Computed values

- intermediate minimum on the potential energy surface for the gas-phase ligand exchange TiHBr3 + BH3 → TiH2Br2 + BH2Br, S = 0, new bonds formed and old bonds not yet broken: ωB97X-D3(BJ) Ti-Br distance (bond that the reaction breaks) 2.54 Å, Ti-Br Mayer bond order (bond that the reaction breaks) 0.59, B-H distance (bond that the reaction breaks) 1.25 Å, B-H Mayer bond order (bond that the reaction breaks) 0.72, Ti-H distance (bond that the reaction forms) 1.98 Å, Ti-H Mayer bond order (bond that the reaction forms) 0.24
- the product complex of the gas-phase ligand exchange TiHBr3 + SiH4 → TiH2Br2 + SiH3Br, singlet: ωB97X-D3(BJ) Ti-Br distance (bond that the reaction breaks) 2.65 Å, Ti-Br Mayer bond order (bond that the reaction breaks) 0.44, Si-H distance (bond that the reaction breaks) 2.58 Å, Si-H Mayer bond order (bond that the reaction breaks) 0.05, Ti-H distance (bond that the reaction forms) 1.66 Å, Ti-H Mayer bond order (bond that the reaction forms) 0.84